DFT results

crystal & case & method & remark & relative energy with respect to bulk rutile (P42/mnm) and isolated NH3 and H2O molecules at 0 K [meV per cation] & parent-crystal energy referenced to the bulk P42/mnm rutile phase [meV per cation] \\
\hline
free-standing slab model of the anatase (I41/amd) TiO2 (100) surface containing 8 cation layers & 2×1, N-substituted faces, 2 × (2 N in place of 3 O) on each side per 72 Å² cell & LDA on r²SCAN+rVV10 geometries & not checked against measurements; these methods wrongly put other TiO2 phases below rutile & 826.3 & -35.8 \\